Simulation summary

Q: What does rev-vdW-DF2 give for niobium incorporated on the molybdenum sublattice (Nb<sub>Mo</sub>) in tungsten molybdenum sulfide WMoS<sub>4</sub> (P-6m2, No. 187) (1 in 4)?
A: The cell length a is 3.196 angstrom, the lattice parameter c is 12.19 angstrom, the ⟨d<sub>NN</sub>⟩ (dopant site, 6-fold coordination) is 2.440 angstrom and the relative change in mean atomic volume is 0.251 %.